With r²SCAN, we obtain for Ga1 Ru1 Zr1 (#189) a ⟨q_Bader⟩(Zr) of 1.60 e, a ⟨q_Bader⟩(Ru) of -1.03 e and a ⟨q_Bader⟩(Ga) of -0.57 e. With r²SCAN, we obtain for Li2As (P-62c) a reflectance (λ = 450 nm) of 37 %, a reflectance (λ = 550 nm) of 30 %, a reflectance (λ = 633 nm) of 26 % and a reflectance (λ = 650 nm) of 25 %. With r²SCAN+U, we obtain for Cs1 I6 Pu1 Y1 (#149) an opposite-spin valence band edge below the VBM of 3.13 eV and an absolute difference between majority- and minority-spin CBM energies of 0.15 eV. Calculations on Au2 Mn1 (#62) with r²SCAN yield a ⟨q_Bader⟩(Mn) of 1.01 e and a ⟨q_Bader⟩(Au) of -0.51 e. With r²SCAN+U, we obtain for O6 Sc1 Ta1 V1 (#102) a site-resolved magnetic moment (V) of 0.82 μ_B. Calculations on Cl8 Mg3 Mn1 (#166) with r²SCAN+U+rVV10 yield a max. atomic-sphere spin moment m_s of 4.49 μ_B. Calculations on AuNpO2(TeO3)2 (C2/m) with HSE06 yield a theoretical minimum direct energy gap of 1.55 eV, a theoretical band gap with SOC of 1.08 eV and a theoretical spin-orbit-corrected direct band-gap energy of 1.08 eV. Calculations on Au4 Si1 (#229) with r²SCAN yield a N_5d(E_F) of Au in states/(eV·Au atom) of 0.045 and a N_3p(E_F) of Si in states/(eV·Si atom) of 0.098. With r²SCAN, we obtain for Ga3 Mg3 Ni2 (#63) an interband contribution to ε_2 at 0.5 eV of 83, an interband contribution to ε_2 at 0.75 eV of 64, an interband contribution to ε_2 at 1 eV of 39, an interband contribution to ε_2 at 1.25 eV of 28, an interband contribution to ε_2 at 1.5 eV of 22 and an interband contribution to ε_2 at 2 eV of 14. With r²SCAN, we obtain for Ta6AlGe (Pm-3) a ⟨q_Bader⟩(Ta) of 0.15 e, a ⟨q_Bader⟩(Al) of 0.28 e and a ⟨q_Bader⟩(Ge) of -1.19 e. Calculations on Ca2 Mg1 Mn1 Se4 (#10) with r²SCAN yield a Mg–Se nearest-neighbor distance of 2.77 angstrom, a Mn–Se nearest-neighbor distance of 2.77 angstrom and a Ca–Se nearest-neighbor distance of 2.93 angstrom. With r²SCAN+rVV10, we obtain for C9H6BrClS (P21/c) a mean Bader basin volume V_Bader of C of 10.2 Å^3, a mean Bader basin volume V_Bader of H of 6.2 Å^3, a mean Bader basin volume V_Bader of S of 24.6 Å^3, a mean Bader basin volume V_Bader of Br of 35.7 Å^3 and a mean Bader basin volume V_Bader of Cl of 29.9 Å^3. With r²SCAN+rVV10, we obtain for CH3O3PPb (R-3) a bulk modulus B of 15 GPa. Calculations on K2GeF6 (P-3m1) with r²SCAN yield an energy separation between the two highest valence bands of 0.00 eV. Calculations on C1 Sc4 Se3 (#139) with r²SCAN yield a formation enthalpy of -1.52 eV per atom. With r²SCAN, we obtain for Au6 Cu1 Zn2 (#12) a worst-axis ρ_0λ of 13.2 ×10⁻¹⁶ Ω m².